Simulation summary

Ni4ZnAl (space group C2/m), (100) surface, 3.8 Å film by GAM => N(E) within ~0.2 eV of EF 1.032 states/eV per atom
Mg3Y2Au4 (space group P-3m1), (10-10) surface, 12.3 Å film by r²SCAN (remark: doubtful: the cell's symmetry or starting geometry may have kept it from a lower structure) => N(E) within ~0.2 eV of EF 0.534 states/eV per atom
TiAu2Zn2 (space group Cmcm), (110) surface, 8.2 Å film by r2SCAN+SOC => N(E) within ~0.2 eV of EF 0.645 states/eV per atom
MgLa2Al (space group Fm-3m), (110) surface, 5.4 Å film by r2SCAN+SOC => N(E) within ~0.2 eV of EF 1.432 states/eV per atom